DFT results

diffusion of Ni along the Σ9 (221)[1-10] symmetric tilt grain boundary of fcc Ag by r2SCAN (remark: this method missed its lab check) => energy of the substitutional Ni above the most stable state of Ni there 0.00 eV, energy of the Ni interstitial or interstitialcy above the most stable state of Ni there 0.18 eV